Q: What does two-component LDA give for LuYC<sub>2</sub>Br<sub>2</sub> (Cm)?
A: The positron lifetime in the perfect crystal is 264 ps.

Q: What does r²SCAN give for antifluorite Mg<sub>2</sub>Sn (Fm-3m)?
A: The density is 3.60 g/cm³, the energy above competing phases is -65 meV/atom and the cohesive energy is 2.49 eV/atom.
Experiment gives it a density of 3.53 g/cm³ (298 K).

Task: estimate the r²SCAN result for Ca<sub>3</sub>Ni<sub>2</sub> (I4/mmm).
Answer: net moment 0.00 μB per atom

Q: What does GGA-PBEsol give for ScTiN (R-3m)?
A: The volume is 13.7 Å³ per atom.